Computed values

1. tetragonal MnTi₂N₂ (P4/nmm): r2SCAN average volume per atom 10.3 Å3/atom